DFT results

Crystal, Symmetry, experiment, Functional, Calculated energy gap [eV]
Li2Y2CdTe5, "P3m1, #156", -, r²SCAN+rVV10, 1.24
Na7LiGe2O8, "P-1, #2", -, DFT (r2SCAN), 3.70
LiBPO4F, "Cc, #9", -, hybrid DFT (HSE06), 8.83
BaP2N4, "Imm2, #44", -, DD-r²SCANH with spin-orbit coupling, 5.89
manganese(IV) oxide (MnO2), "P2/m, #10", MnO2 (phase not stated): band gap = 0.25 eV, r²SCAN+U, 1.41
KPbO(BO3), Pnma, -, DD-r²SCANH with spin-orbit coupling, 3.89
KPdAlCl6, "P-1, #2", -, hybrid DFT (HSE06), 2.67
monoclinic MnC2O4·2H2O, -, -, r²SCAN+U+rVV10, 2.56
RbMnPO4, "Pna2_1, #33", -, r²SCAN+U, 3.60
K3TaSe6, "P1, #1", -, DFT (r2SCAN), 1.29
Cs2LiLuF6, "Fm-3m, #225", -, hybrid DFT (HSE06), 9.38
Mn4Fe6O13, "I-43m, #217", -, r²SCAN+U, 2.62